Ba1 Mg1 P2 Sr1 in Cmc2₁
functional: r²SCAN+rVV10
electron mass (along a): 0.20 m_e
electron mass (along c): 0.74 m_e
electron mass (along b): 0.91 m_e

Cl6 K1 Mg1 Sc1 in P3̄1c
functional: r²SCAN+rVV10
electron mass (in the ab plane): 40 m_e

lithium tetraiodoindate (LiInI₄) in P2₁/c
functional: r²SCAN+rVV10
electron mass (normal to the bc plane): 0.87 m_e
electron mass (along b): 3.2 m_e
electron mass (along c): 4.3 m_e

Ba3 S5 Zr1 in I4/mcm
functional: r²SCAN+rVV10
electron mass (in the ab plane): 1.8 m_e
electron mass (along c): 0.87 m_e

F6 Na1 Rb1 Sn1 in Pbcn
functional: r2SCAN
electron mass (along b): 0.68 m_e
electron mass (along a): 0.70 m_e
electron mass (along c): 0.70 m_e

C₂₂H₂₂N₂O₆ in P1̄
functional: r²SCAN+rVV10
electron mass (at 10° from the normal to the bc plane): 2.5 m_e
electron mass (at 7° from b): 9.0 m_e

Po1 S2 Sc2 in Immm
functional: r²SCAN+rVV10
electron mass (along c): 0.40 m_e
electron mass (along b): 0.70 m_e
electron mass (along a): 1.1 m_e

Au1 Ir1 S2 in R3̄m
functional: r2SCAN
electron mass (in the ab plane): 0.46 m_e
electron mass (along c): 0.32 m_e

Ga1 S9 Sb1 Tb4 in Aea2
functional: r2SCAN
electron mass (along b): 1.8 m_e
electron mass (along c): 2.7 m_e
electron mass (along a): 6.8 m_e

Br4 I2 K2 Ta1 in P1̄
functional: r²SCAN+rVV10
electron mass (at 7° from [111]): 1.1 m_e
electron mass (at 18° from c): 3.9 m_e
electron mass (at 13° from [1−10]): 18 m_e

As1 Be1 K1 in Pnma
functional: r2SCAN
electron mass (along b): 0.53 m_e
electron mass (along a): 1.2 m_e
electron mass (along c): 3.1 m_e

ordered Cs₀.₅Rb₀.₅BeAs in Cm
functional: r²SCAN+rVV10
electron mass (along b): 0.45 m_e
electron mass (at 10° from [101]): 0.80 m_e
electron mass (at 21° from c): 3.1 m_e

F11 Li3 Ni5 O1 in P1
functional: r²SCAN+U
electron mass (at 13° from the normal to the bc plane): 25 m_e
electron mass (at 15° from b): 28 m_e

Sr2FeTaO6 in P21/c
functional: r²SCAN+U
electron mass (along b): 2.0 m_e
electron mass (at 18° from the normal to the bc plane): 3.1 m_e
electron mass (at 18° from c): 21 m_e

ordered Ta₀.₅Nb₁.₅P₃O₁₂ in R3
functional: r2SCAN
electron mass (in the ab plane): 18 m_e
electron mass (along c): 12 m_e

Na2HoTmSe4 in P2/m
functional: r²SCAN+rVV10
electron mass (along b): 0.44 m_e
electron mass (at 3° from a): 0.45 m_e
electron mass (at 3° from the normal to the ab plane): 0.69 m_e

Li2 O4 Rb2 Sn1 in C2/m
functional: r2SCAN
electron mass (along b): 0.35 m_e
electron mass (at 4° from a): 0.44 m_e
electron mass (at 4° from the normal to the ab plane): 0.50 m_e

F8 Ga1 Hg2 Rb1 in P1̄
functional: r2SCAN
electron mass (at 11° from [01−1]): 0.50 m_e
electron mass (at 11° from the normal to the bc plane): 0.63 m_e
electron mass (at 15° from [011]): 0.70 m_e

Ba2 F7 Y1 in C2/c
functional: r2SCAN
electron mass (at 13° from the normal to the bc plane): 0.59 m_e
electron mass (along b): 0.96 m_e
electron mass (at 13° from c): 1.1 m_e

La2 O1 S2 in Cmc2₁
functional: r2SCAN
electron mass (along a): 0.56 m_e
electron mass (along c): 0.77 m_e
electron mass (along b): 0.86 m_e

creedite (Ca₃Al₂(SO₄)(OH)₂F₈·2H₂O)
functional: r2SCAN
electron mass (at 25° from the normal to the ab plane): 0.55 m_e
electron mass (at 10° from [10−1]): 0.57 m_e
electron mass (along b): 0.58 m_e

Cl7 Fr1 Pu2 in Cmmm
functional: r²SCAN+rVV10
electron mass (along b): 4.7 m_e
electron mass (along a): 12 m_e

MgSnO3 in R3c
functional: r2SCAN
electron mass (in the ab plane): 0.34 m_e
electron mass (along c): 0.32 m_e

C₂₂H₁₂N₄ in P1̄
functional: r²SCAN+rVV10
electron mass (at 20° from the normal to the ab plane): 1.7 m_e
electron mass (at 20° from a): 7.6 m_e

Au1 I5 Li4 in R3m
functional: r²SCAN+rVV10
electron mass (in the ab plane): 0.19 m_e
electron mass (along c): 6.8 m_e

Cs4V2Se7 in C2/m
functional: r²SCAN+rVV10
electron mass (at 23° from the normal to the ab plane): 0.98 m_e
electron mass (along b): 3.1 m_e
electron mass (at 6° from [10−1]): 4.4 m_e

C₃₁H₁₆BF₁₃N₂ in P1
functional: r²SCAN+rVV10
electron mass (at 16° from c): 7.1 m_e
electron mass (at 17° from the normal to the bc plane): 10 m_e
electron mass (at 10° from b): 34 m_e

Br1 Mg1 S2 Sb1 in C2/m
functional: r²SCAN+rVV10
electron mass (along b): 0.20 m_e
electron mass (at 22° from the normal to the ab plane): 0.96 m_e
electron mass (at 14° from [10−1]): 6.2 m_e

Ba3 S7 Ti2 in I4/mmm
functional: r2SCAN
electron mass (in the ab plane): 0.17 m_e

B3 Ba1 Cs1 H12 in P2₁2₁2
functional: r2SCAN
electron mass (along c): 0.81 m_e
electron mass (along b): 2.0 m_e
electron mass (along a): 2.3 m_e

ordered BeBr₀.₅Cl₁.₅ in Cm
functional: r²SCAN+rVV10
electron mass (along b): 0.54 m_e
electron mass (at 13° from c): 0.60 m_e
electron mass (at 13° from the normal to the bc plane): 0.73 m_e

C6 F8 N3 S2 in P1̄
functional: r²SCAN+rVV10
electron mass (at 5° from b): 2.2 m_e
electron mass (at 7° from a): 6.0 m_e